First-principles data

| formula | space group | system | method | remark | result |
|---|---|---|---|---|---|
| monoclinic HfO2 | P2_1/c, #14 | Ru_{i} center, total spin moment of 1 μB in the +3 charge state and 2 μB in the +2 charge state | r2SCAN | a lower electronic state was found; the spin is unsure; such values missed their lab check | relaxation energy (charge +3, from the geometry of charge +2) 1.17 eV; Huang Rhys factor (charge +3, from the geometry of charge +2) 34; effective phonon energy (charge +3, along the +3/+2 configuration coordinate) 29 meV; relaxation energy (charge +2, from the geometry of charge +3) 1.99 eV; Huang Rhys factor (charge +2, from the geometry of charge +3) 50; effective phonon energy (charge +2, along the +3/+2 configuration coordinate) 37 meV |
| bare C54-phase TiSi2(001) | - | reaction Hf(NMe2)4 → C8H23HfN4* + H* (by C-H scission; Hf(NMe2)4 = tetrakis(dimethylamido)hafnium) at a full inhibitor layer of butanethiol (bound by BuSH → C4H9S* + H*; 5.1 per nm²), less one molecule per cell,, cell footprint 1.57 nm², gas pressure set to 10 Pa | transition-state theory on optB88-vdW//r2SCAN+rVV10 | not checked against measurements; an unconfirmed saddle; the slab has a lower form; with estimated vibrations | log10 of the rate constant of the reaction from the adsorbed state in s⁻¹ (250 °C) -12.8 |
| Si dangling bond (backed by three C) with added NH2 near the interface of SiO2 on the polar faces of 4H-SiC | - | Si-face (0001) 4H-SiC under study at interface 1 with SiO2, defect depth 0.8 Å in the 4H-SiC | r2SCAN | one site in one model; the site was built around H, so may be tight; a lower structure may be missing; the passivant also bonds to other atoms; not checked against measurements | binding energy (positive if bound) relative to a free NH2 radical (charge 0 before and after) 3.49 eV; binding energy (positive if bound) relative to a free NH2 radical (Fermi level at the VBM of 4H-SiC) 2.23 eV; binding energy (positive if bound) relative to a free NH2 radical (Fermi level at mid-gap of 4H-SiC) 3.49 eV; binding energy (positive if bound) relative to a free NH2 radical (Fermi level at the CBM of 4H-SiC) 3.49 eV |
| a 5-layer stack of WS2 in AbA CaC AcA CaC AcA stacking | - | sites lettered from the bottom, anions in capitals | HSE06-D3(BJ) on r2SCAN+rVV10 geometries | not checked against measurements | electrostatic potential step (vacuum above minus below) 48.8 mV; out-of-plane 2D polarization (positive upward) 0.432 pC/m |
| a-In–Ga–Zn–O with cation ratio In:Ga:Zn = 1:3:6 | - | Zn atom (bonded to 4 O; 3.31 Å from the defect) at an O vacancy holding two H (charge 0; as two H on metals; the missing O was bonded to 1 In, 1 Ga and 2 Zn; nearest metals Ga at 1.8 Å, Zn at 1.8 Å, Zn at 2.5 Å, In at 2.9 Å and Zn at 3.5 Å) | r2SCAN | such values missed their lab check; a learned potential made the glass; includes a lasting rearrangement of the glass | quadrupole coupling C_Q of ⁶⁷Zn 18.3 MHz; field-gradient asymmetry η 0.17 |
| pristine rhodium (111) substrate | - | Co atom (bonded to 7 C, and to Rh of the surface) of intact adsorbed CoCp(CO)2, surface concentration Γ = 1.01 nm⁻² | r2SCAN ΔSCF on r2SCAN+rVV10 geometries | its lab check passed, but had no case like this; its calibration, in a metal, may not carry over; at best metastable, as a reacted form is lower; less sure for a transition metal in a compound | core-level Co 2p3/2 binding energy (from the Fermi level, calibrated to one measured line) 778.73 eV |
| WF3* on W(110) | - | - | rev-vdW-DF2 | this method missed its lab check on binding energies | harmonic free energy of adsorption at 10 Pa (200 °C) -4.00 eV; harmonic free energy of adsorption at 10 Pa (300 °C) -3.71 eV; harmonic free energy of adsorption at 10 Pa (400 °C) -3.43 eV |
| Al2O3(0001) (α phase, clean surface) | - | O atom (bonded to H and C, and to Al of the surface; donating an H bond to O) of intact adsorbed acetylacetone (enol), surface concentration Γ = 0.73 nm⁻² | HSE06 ΔSCF on r2SCAN+rVV10 geometries | at best metastable, as a reacted form is lower | core-level O 1s binding energy (from the vacuum level of the adsorbate-free surface, calibrated to one measured line) 540.27 eV; core-level O 1s binding-energy shift (relative to the substrate's own line) 5.03 eV |
| bond scission in MoO(NH3)Cl2* to give MoOCl2* and NH3* on a β-Mo2N(001) slab terminated by Mo and N atoms | - | - | RPBE//rev-vdW-DF2 | - | activation barrier from the adsorbed reactant 0.74 eV |
| a-InGaZnO4 (cooling rate 3 K/ps) | - | O atom (bonded to 2 In and 1 Ga; 2.82 Å from the defect) at an O vacancy holding one H (charge -1; as H on metal; the missing O was bonded to 1 Ga and 2 Zn; nearest metals Ga at 1.8 Å, Zn at 2.0 Å, Zn at 2.7 Å, Ga at 3.0 Å and Ga at 3.3 Å) | r2SCAN | such values missed their lab check; a learned potential made the glass; metals trap two of the electrons, and in HSE06 such forms are almost never as stable as charge +1; includes a lasting rearrangement of the glass | quadrupole coupling C_Q of ¹⁷O 5.53 MHz; field-gradient asymmetry η 0.49 |
| hafnium-doped wurtzite AlN (6.25% of the cation sites) with 2.08% compensating cation vacancies | - | film orientation (0001), +2% biaxial strain, single quasi-random Al44Hf3N48 supercell, mono-domain | r2SCAN+rVV10 | this method missed its lab check | piezoelectric constant d33,f of a clamped film (along its normal) 8.38 pm/V |
| gaseous InHBr⁺ | - | singlet, cation of: bromohydridoindium | ωB97X-D3(BJ) | - | In-H distance 1.652 Å; In-Br distance 2.324 Å; Br-In-H angle 180 degrees |
| the reaction cyclo[CCCH2CH2CH(O)CCHCH2]* → CCHCH2CCCH2CH2CHO* on Ir(211) | - | - | harmonic transition-state theory on RPBE//rev-vdW-DF2 | - | log10 of the forward rate constant in s⁻¹ (200 °C) 4.9; log10 of the forward rate constant in s⁻¹ (300 °C) 6.5; log10 of the forward rate constant in s⁻¹ (400 °C) 7.6; log10 of the backward rate constant in s⁻¹ (300 °C) -1.4 |
| anatase polymorph of TiO2 doped substitutionally with 1 In (for Ti) and interstitially with 1 H per 8 formula units | - | lowest-energy config. found, stress = 0, SG Cm | r2SCAN+rVV10 | not checked against measurements | mean bond length of Ti 1.942 Å; shortest bond of Ti 1.839 Å; effective coordination number of Ti 5.7; largest displacement of Ti from its ideal site 0.15 Å; mean bond length of In 2.117 Å; shortest bond of In 2.046 Å |
| Pca2₁ HfO2 with 3.12% Ca on cation sites, compensated by vacancies on 1.56% of O sites | - | coherent with the (111) plane of the polar phase at 0% biaxial strain, in its own most stable orientation, one SQS supercell (Hf31CaO63) | r2SCAN+rVV10 | not checked against measurements | energy relative to the polar Pca21 film 0.0 meV per formula unit |
| polar orthorhombic (Pca21) ZrO2 with Ge on 9.38% of the cation sites | - | zero stress, one Zr29Ge3O64 SQS supercell, best unconstrained minimum-energy path found for switching 32 f.u. | HSE06 on r2SCAN+rVV10 geometries | the polar phase is strongly distorted | computed band gap (at the transition state) 5.67 eV |
| methylated amorphous SiO2 (a model of SiOCH), with 2.8 Si-CH3 and 1.4 OH per nm² | - | reaction [C4H9O3P]H* + MoCl5 → [C4H9O3P]MoCl4* + HCl at a full inhibitor layer of butylphosphonic acid (bound by BuPO3H2 + OH* → PC4H10O3* + H2O; 0.7 per nm²), 1.45 nm² cell, gas at 10 Pa | transition-state theory on rev-vdW-DF2//r2SCAN+rVV10 | not checked against measurements; a chelated product may be lower; one patch of a glass that a learned potential made; the slab may have a lower form; with estimated vibrations | log10 of the reverse rate constant in s⁻¹ (400 °C) 11.1; Arrhenius activation energy of desorption of the gaseous product (400 °C) 0.39 eV; log10 of the rate constant of desorption of the gaseous product in s⁻¹ (400 °C) 10.8 |
| isolated neutral Mo–W atom pair | - | lowest unrestricted SCF solution located | scalar-relativistic r2SCAN | - | expectation value of S² (0.35 Å apart) 0.00; expectation value of S² (0.4 Å apart) 2.01; expectation value of S² (0.45 Å apart) 2.01; expectation value of S² (0.5 Å apart) 2.01; expectation value of S² (0.6 Å apart) 2.01; expectation value of S² (0.7 Å apart) 2.00 |
| H-terminated Si(111) (one H per surface Si atom) | - | etch step (*Si)GeH2Cl + HF(g) → *SiH + GeH2ClF(g) (HF breaking the last Ge-Si back bond), 1.15 nm² supercell | HSE06-D3(BJ)//r2SCAN+rVV10 | its k-points omit Γ, so the gap may be too wide | lowest unoccupied level of the slab (after the step, with any gaseous product gone, relative to vacuum) -3.42 eV |
| the gas-phase dissociative ionization e⁻ + NiF(dmap) → NiF⁺ + dmap + 2 e⁻ | - | dmap: 1-dimethylamino-2-propoxo | r2SCAN-D4//ωB97X-D3(BJ) | not checked against measurements | thermochemical threshold energy at 0 K 13.83 eV |
| NbCl5 adsorbed on the Si-terminated NbSi2(10-12) surface | - | - | optB88-vdW//rev-vdW-DF2 | the same calculation in rev-vdW-DF2 missed its lab check on binding energies | harmonic free energy of adsorption at 10 Pa (200 °C) -0.98 eV; harmonic free energy of adsorption at 10 Pa (300 °C) -0.69 eV; harmonic free energy of adsorption at 10 Pa (400 °C) -0.41 eV |
| zinc-blende GaP | F-43m | interstitial H, charge -1, C3v symmetry, atom: the defect's H, with 1 Ga as neighbours | r2SCAN | - | single-atom (Einstein) wavenumber (stiffest axis, with all other atoms held) 1317 cm-1; single-atom (Einstein) wavenumber (middle axis, with all other atoms held) 809 cm-1; single-atom (Einstein) wavenumber (softest axis, with all other atoms held) 808 cm-1 |
| Mn substituting for Rh at the Σ3 (111)[1-10] symmetric tilt grain boundary in CsCl-type RhAl | - | one solute atom per 0.61 nm² | r2SCAN | not checked against measurements; the fracture surfaces are metastable | Rice-Wang change in the work of separation per solute atom (negative if embrittling) (solute at its most stable site on either fracture surface) -1.42 eV; change in the work of separation per area (solute at its most stable site on either fracture surface) -0.37 J/m²; free-surface segregation energy from a substitutional site in bulk RhAl (negative if bound) (solute at its most stable site on either fracture surface) -1.82 eV |
| ordered InAs0.25P0.75 | P-43m, #215 | W_{i} center, ordered alloy | HSE06 | a lower state may be missing; a charge may not be stable; a further charge may be stable; this method missed its lab check | highest stable charge 4 e |